K2InCr2VS8 [C2/m, no. 12] by r²SCAN -> crystal density 3.01 g/cm3, ΔE vs. competing phases 88 meV atom⁻¹, cohesive energy of the solid 3.86 eV/atom, DOS at the Fermi level 0.22 per eV per atom
BaCa2Cl6 [P-31m] by r²SCAN -> crystal density 2.50 g/cm3, ΔE vs. competing phases 27 meV atom⁻¹, cohesive energy of the solid 4.34 eV/atom
ZnPdSe2 [P42/mmc, no. 131] by r²SCAN -> bulk modulus 76 GPa
molybdenum trioxide-II [P21/m, no. 11] by HSE06 -> calculated band gap 3.25 eV; vs lab value: MoO3 (Pnma): band gap = 2.9 eV (direct)
AuIn3P2Te2 [P-4m2, no. 115] by r2SCAN+rVV10 -> net magnetization 0.00 μB/atom
V2GeAs3 [C2/m, no. 12] by r²SCAN -> average volume per atom 16.1 Å³/atom
CeY5TaN8 [Immm] by r²SCAN -> crystal density 6.47 g/cm3, cohesive energy of the solid 6.46 eV/atom
Mn3Fe2Ge2Si [Cmcm, no. 63] by r²SCAN -> net magnetization 1.76 μB/atom
La2Mg12O15 [P-4m2, no. 115] by r2SCAN+U -> net magnetization 0.00 μB/atom
MgZn2O3 [P63mc, no. 186] by r²SCAN -> bulk modulus 141 GPa
BiSb3S6 [P21/m, no. 11] by r2SCAN+rVV10 -> crystal density 4.97 g/cm3, ΔE vs. competing phases 33 meV atom⁻¹, cohesive energy of the solid 3.26 eV/atom
Li2Nb3Ga7O2(001) surface [Pmma, no. 51] by r²SCAN -> specific surface energy 0.55 J m⁻²
LaCo5Si3 [Cmcm, no. 63] by r²SCAN -> bulk modulus 145 GPa
PdTi5Te10 [Cm, no. 8] by r²SCAN -> E_f -0.76 eV/atom
Nb10C7 [C2/m, no. 12] by r²SCAN -> crystal density 7.60 g/cm3, ΔE vs. competing phases 48 meV atom⁻¹, cohesive energy of the solid 7.53 eV/atom, DOS at the Fermi level 0.34 per eV per atom
ordered Ge0.25Si0.75C [P3m1, no. 156] by r2SCAN+rVV10 -> crystal density 3.98 g/cm3, cohesive energy of the solid 6.32 eV/atom
PdAuBi3 [P21/m, no. 11] by r2SCAN+rVV10 -> average volume per atom 25.7 Å³/atom
phosphorus trioxide (P4O6) [P21/m, no. 11], (100)-oriented surface by r2SCAN+rVV10 -> specific surface energy 0.10 J m⁻²
TbCrSi [P4/nmm, no. 129] by r²SCAN -> E_f -0.59 eV/atom
Ra7Ba25O32 [Pm-3m] by r²SCAN -> modulus of rigidity 36 GPa, tensile modulus 93 GPa
Ca2AgO2Cl [R-3m, no. 166] by HSE06 -> calculated band gap 4.14 eV
InGa7As8 [F-43m], (110) surface by band alignment (HSE06, as a correction to r2SCAN+rVV10) -> height of the HSE06 conduction band edge above the water reduction level at pH 7 -0.09 eV, depth of the valence band edge below the water oxidation level at pH 7 with the HSE06 hybrid functional 0.00 eV, min(HER margin, OER margin) at pH = 7 (HSE06, most stable surface) -0.09 eV
strontium zirconium selenide (SrZrSe3) [Pnma, no. 62] by r²SCAN -> average volume per atom 26.9 Å³/atom
Sr24MnNbW6N32 [P1, no. 1] by r2SCANh -> net magnetization 0.00 μB/atom
Li2Al2TiSi3O12 [P21, no. 4] by r²SCAN -> modulus of rigidity 35 GPa, tensile modulus 91 GPa
CaHf4O9(013) surface [P-1, no. 2] by r²SCAN -> specific surface energy 1.25 J m⁻²
ordered ScAs0.5P0.5 [P63/mmc, no. 194] by r²SCAN -> calculated band gap 0.00 eV
CsScSeS [R3m, no. 160] by HSE06 -> calculated Eg (direct) 3.09 eV, calculated Eg^SOC 2.13 eV
Sn6SiO8 [P63mc] by r²SCAN -> crystal density 5.24 g/cm3, ΔE vs. competing phases 45 meV atom⁻¹, cohesive energy of the solid 4.81 eV/atom
KSc(CO3)2 [R-3c, no. 167] by r²SCAN -> net magnetization 0.00 μB/atom
low-temperature orthorhombic lanthanum cuprate by r2SCAN+U+rVV10 -> bulk modulus 141 GPa; vs lab value: bulk modulus = 135 GPa (orthorhombic, powder, neutron diffraction)
DyLuCu2O4 [P2/m], (001) surface by band alignment (HSE06, as a correction to r2SCAN+rVV10) (remark: 4f levels left out) -> minimum band offset relative to GaAs (HSE06) 0.19 eV, hole barrier height Φh from GaAs (HSE06, most stable facet) 0.19 eV, conduction-band discontinuity with respect to GaAs (HSE06 hybrid functional, lowest-energy surface) 2.19 eV